First-principles data

| compound | space group | case | functional | remark | Fermi contact hyperfine coupling of ⁴⁵Sc [MHz] | axial ⁴⁵Sc HFC parameter b (A∥ = A_iso + 2b) [MHz] |
|---|---|---|---|---|---|---|
| diamond cubic Si | Fd-3m | interstitial Sc, charge +2, spin 1/2, about C3v symmetry, nucleus: Sc with 10 Si at 2.49 to 2.83 Å, part of the defect and with the most spin | PBEsol on HSE06 geometries | transition-metal guests' couplings missed their lab check; the orbital term is left out, and may be large | -10.5 | 7.79 |
| quartz (silicon(IV) oxide) | P3221 | substitutional Sc on the Si site, charge 0, spin 1/2, about C1 symmetry, nucleus: Sc with 4 O at 1.89 to 2.11 Å, part of the defect, 2.11 Å from the atom with the most spin | HSE06 | transition-metal guests' couplings missed their lab check; HSE06, which gave the structure, may spread the hole too far | -20.2 | -0.21 |